{"formula": "low-density amorphous structure of InGaZnO₄ at 4.75 grams per cubic centimetre", "case": "O atom (bonded to 3 Ga at 1.85 to 1.94 Å), quenched structure 1, no defects", "xc": "HSE06 on r²SCAN geometries", "remark": "such values missed their lab check; a learned potential made the glass", "quadrupole coupling C_Q of ¹⁷O [MHz]": 4.17}